Simulation summary

RbBaPS4 in Pnma, #62, (011) surface plane, top layer Rb, then S | r²SCAN+rVV10 | isotropic surface stress f (tensile positive): 0.1 N/m